Simulation summary

When Co<sub>4</sub>FeGa<sub>2</sub>Sc in I4<sub>1</sub>/amd is calculated with PBEsol, the formation energy per atom is -0.34 eV atom⁻¹. We ran r2SCAN on the BaRbSb(001) surface in Pnma and found that its surface energy γ is 0.36 J m-2. When AsCdInTe in R3m is calculated with r2SCAN, the volume per atom is 31.7 Å^3/atom. We ran r²SCAN, quasi-harmonic to first order on HfTaNi in P4/mbm and found that its mean linear thermal expansion coefficient at 300 K from r2SCAN is 8.5 10⁻⁶/K, its r²SCAN mean coefficient of linear thermal expansion (CLTE) between 300 and 1000 K is 9.0 10⁻⁶/K, its Grüneisen γ (300 K, r²SCAN) is 1.83 and its thermal pressure coefficient αK_T at 300 K calculated with r²SCAN is 4.51 MPa/K. We ran HSE06 on AlGaLa<sub>2</sub>O<sub>6</sub> in R-3 and found that its theoretical E<sub>g</sub> (direct) is 5.96 eV, its theoretical E<sub>gap</sub> with SO coupling is 5.89 eV, its density is 6.92 g cm⁻³ and its decomposition energy (negative if stable) is 12 meV atom⁻¹. When CaHfO2 in R3m is calculated with HSEsol, the formation energy per atom is -2.70 eV atom⁻¹. When Be4GeSiSe4 in R3m is calculated with HSE06, the theoretical E<sub>g</sub> (direct) is 2.63 eV. We ran PBEsol on the Ga<sub>10</sub>Sn<sub>13</sub>Sr<sub>4</sub>(110) surface in I-43m and found that its vacuum work function is 3.99 eV.